DFT results

Formula  Symmetry  System  Functional  Vacuum work function [eV]
LaPdGaAl2  Imm2  (010) surface, 8.7 Å film  HSE12s+SOC  3.94